Crystal, Space group, System, Method, Remark, Result
FeMnNbZr, No. 216, -, DFT (PBEsol), without LO-TO splitting, highest phonon wavenumber at q = 0 (without LO–TO splitting) 243 cm-1
InPbAsSe, No. 160, on the lattice of CdInAsSe, HSE06 hybrid DFT, -, calculated VBM–CBM gap 0.00 eV